In3GaN4 [Pm] was studied in PET-MAD-S 1.6+D3(BJ) (machine-learned potential), where its formation energy from the elements equals -0.27 eV/atom. Within LAK, A15 Nb3Pt [Pm-3n] (remark: doubtful: it includes the strain energy of another functional's geometry) is found to have a formation energy from the elements of -0.47 eV/atom. tetragonal BeZnO<sub>2</sub> [I-42d, No. 122] was studied in HSE06, where its formation energy from the elements equals -2.18 eV/atom. trigonal Hg<sub>3</sub>Be<sub>3</sub>Se<sub>4</sub>Te<sub>2</sub> [P3m1, No. 156] was studied in TM, where its formation energy from the elements equals -0.24 eV/atom.